SiO2 on Si(001) (model 2), regular Si-Si bond with added 2 F (charge 0; 1.1 Å into the Si from the interface; nearest its centre are Si at 1.3 Å, O at 1.5 Å and F at 1.5 Å) in a stack; PBEsol on HSE06 geometries (remark: atoms' shifts narrowly missed their lab check; one small model of the interface); initial-state shift in the 2p binding energy of one silicon atom caused by the defect centered 5.9 Å away -0.01 eV; initial-state shift in the 2p binding energy of one silicon atom caused by the defect centered 6.0 Å away -0.04 eV